Calculated properties

At the r2SCAN+rVV10 level, a T-phase (P42/nmc) HfO₂ (100) film with 8 layers of metal ions and vacuum on both sides (indexed on a 3.6 × 3.6 × 5.2 Å cell, with 3 HCl taken up on each face per 37 Å² cell) (remark: not checked against measurements) shows a mean Bader charge of OH3 bound to no cations (at the surface) of 0.74 e.